We ran DFT (r2SCAN) on solute Ca atoms in PtAl2 (platinum dialuminide) in Fm-3m (Δμ_i ≤ 0 and vacancy E_f ≥ 0 as the only bounds on the rich limits, no limits from other compounds) (remark: this method missed its lab check) and found that its equilibrium activation energy Q for diffusion via Al vacancies in the Pt-rich limit, measured from its lowest-energy site is 1.39 eV and its equilibrium E_a for Al-vacancy-assisted diffusion from the ground-state site, Al-rich is 3.06 eV.
When solute Sc atoms in AuAl2 (purple gold) in Fm-3m (Δμ_i ≤ 0 and vacancy E_f ≥ 0 as the only bounds on the rich limits, no limits from other compounds) is calculated with optB86b-vdW on r²SCAN geometries (remark: the same calculation in r2SCAN missed its lab check), the equilibrium activation energy Q for diffusion via Al vacancies in the Au-rich limit, measured from its lowest-energy site is 1.89 eV and the equilibrium E_a for Al-vacancy-assisted diffusion from the ground-state site, Al-rich is 2.55 eV.